DFT results

PBEsol gives TiW5Al2C4 (P3m1) a formation enthalpy of -0.10 eV per atom.

PBEsol gives PbTaF6 (No. 148) a formation enthalpy of -2.74 eV per atom.

PET-OMAD-S+D3(BJ) (machine-learned potential) gives Ga7As2Sb5 (R3m) a formation enthalpy of -0.10 eV per atom.

PBEsol gives SnGe2 (No. 164) a formation enthalpy of 0.04 eV per atom.

r2SCAN+D3(BJ)-ATM gives ordered CuGaSe0.5S1.5 (No. 5) a formation enthalpy of -0.71 eV per atom.

RPA@r2SCAN gives Zr2Si (No. 140) a formation enthalpy of -0.80 eV per atom. In experiments on it, the formation enthalpy is -50 kcal/mol (CuAl2 type, 298 K).

r2SCAN gives CaMg2SeS2 (No. 71) a formation enthalpy of -1.84 eV per atom.

r2SCAN predicts that ZnHgPb2O6 (R3) has a formation enthalpy of -0.95 eV per atom.

SevenNet-0 (machine-learned potential) predicts that Ba2SrIn2O6 (C2/m) has a formation enthalpy of -2.03 eV per atom.

r2SCAN predicts that BaCo2B2 (No. 139) has a formation enthalpy of -0.24 eV per atom.

r2SCAN gives ordered Hf0.25Zr0.75Ga (No. 8) a formation enthalpy of -0.70 eV per atom.

SevenNet-l3i5 (machine-learned potential) gives VPd (P2/m) a formation enthalpy of -0.18 eV per atom.

PET-OMat-S (machine-learned potential) predicts that Ba4Cd (No. 87) has a formation enthalpy of -0.13 eV per atom.

r2SCAN gives Fr2Li3I5 (No. 12) a formation enthalpy of -1.64 eV per atom.

vdW-DF3-opt1 gives ordered Sn0.4Ge0.3Si0.3 (No. 160) (remark: doubtful: it includes the strain energy of another functional's geometry) a formation enthalpy of 0.13 eV per atom.

PBEsol gives Sr2BN2Cl (No. 166) a formation enthalpy of -1.55 eV per atom.

PET-OMat-S (machine-learned potential) predicts that CePdSb (P63/mmc) has a formation enthalpy of -0.99 eV per atom.

r2SCAN gives Cu2Ag2Al (No. 139) a formation enthalpy of -0.07 eV per atom.

vdW-DF-C09 predicts that SrH4O2Cl2 (No. 12) has a formation enthalpy of -1.69 eV per atom. Measurements on SrH4O2Cl2 (C2/c) find a formation enthalpy of -1438 kJ/mol, or -1.656 eV/atom (298 K).

PBEsol gives RbAlBrCl5 (P1) a formation enthalpy of -1.40 eV per atom.

rSCAN gives ordered CuAl0.5Ga0.5I4 (No. 5) (remark: doubtful: it includes the strain energy of another functional's geometry) a formation enthalpy of -0.69 eV per atom.

optB88-vdW gives RbLiMgCl4 (No. 107) (remark: doubtful: it includes the strain energy of another functional's geometry) a formation enthalpy of -2.03 eV per atom.

PBEsol gives Hg2Be2SSe3 (P3m1) a formation enthalpy of -0.42 eV per atom.

MACE-MPA-0 (machine-learned potential) predicts that BaAuZnGe2 (No. 107) has a formation enthalpy of -0.42 eV per atom.

HSE06 gives W3Si4 (No. 139) a formation enthalpy of -0.31 eV per atom.

MS-B86bl gives ordered K3CuI0.5Br1.5 (No. 5) (remark: doubtful: it includes the strain energy of another functional's geometry) a formation enthalpy of -0.93 eV per atom.

PBEsol gives RuPtRhAl3 (No. 38) a formation enthalpy of -0.72 eV per atom.

PET-OMat-S (machine-learned potential) gives 2H-AlP a formation enthalpy of -0.63 eV per atom. In experiments on AlP (F-43m), the formation enthalpy is -39.3 kcal/mol, or -0.852 eV/atom (298 K).

r2SCAN gives Ca2Cd2AsS2Cl (Imm2) a formation enthalpy of -1.43 eV per atom.

LDA gives Al4Pb (No. 87) a formation enthalpy of 0.22 eV per atom.

r2SCAN predicts that ZnScGaSe2STe (P1) has a formation enthalpy of -1.01 eV per atom.

r2SCAN gives TiTaAlC (No. 186) a formation enthalpy of -0.77 eV per atom.